Al$_2$AsSb (Pmc2$_1$) / HSE06 / calculated largest gap near E$_F$ 1.567 eV / calculated energy separation between the highest filled and lowest empty states 1.567 eV
SnGe4Si (P1), As substituting for Sn (next to 2 Ge and 2 Si), 1 in 4 / HSE06 / substitution energy 0.46 eV
Ge$_3$Si (I$\bar{4}$2d), neutral silicon self-interstitial, calculated in a cell of 64 atoms / r2SCAN / maximum change in position of a host atom 0.097 Å
TiW$_2$NbO$_8$ (Pmm2) / TM / electronic DOS in a window of about ±0.4 eV centered on the Fermi energy 0.445 states/eV per atom